Calculated properties

Task: estimate the GGA-PBE result for IrCo₂ (I4/mmm, tetragonal) (remark: not the ground state).
Answer: direction-averaged ρλ 4.765 10⁻¹⁶ Ω m², basal-plane resistivity scaling figure of merit (ρ0λ) 4.508 10⁻¹⁶ Ω m² and ρλ product along [001] 5.380 10⁻¹⁶ Ω m²

Task: estimate the GGA-PBE result for Sr2ZrHfO6 (Amm2) (remark: doubtful).
Answer: direction-averaged hole mass mh (harmonic mean) 1.346 mₑ

Q: What does GGA-PBEsol give for Ge₇C₃ (Imm2, orthorhombic)?
A: The crystal density is 5.711 g/cc, the ⟨dNN⟩ is 2.006 angstrom, the cell length a is 3.515 angstrom, the cell parameter along the b axis is 17.87 angstrom, the cell length c is 5.041 angstrom and the average distance from the C site to its 4 nearest neighbors is 2.037 angstrom.

Task: estimate the PET-OMat-S (machine-learned potential) result for GeAs₂S₂Te₂ (Imm2, orthorhombic).
Answer: atomic volume 26 Å³/atom